Computed values

CsF5SnZn (space group P-1) by r²SCAN+U, scaled to measurement -> energy of Mn²⁺'s emission from r2SCAN+U 1.94 eV
B2CaO6Ti (space group R-3) by r²SCAN+U, scaled to measurement -> energy of Mn²⁺'s emission from r2SCAN+U 2.23 eV
Cd3Cl8Mg (space group R-3m), ion: Mn2+ by r²SCAN+U, scaled to measurement -> energy of Mn²⁺'s emission from r2SCAN+U 1.89 eV
Cl4MgNa2 (space group Pbam) by r²SCAN+U, scaled to measurement -> energy of Mn²⁺'s emission from r2SCAN+U 1.98 eV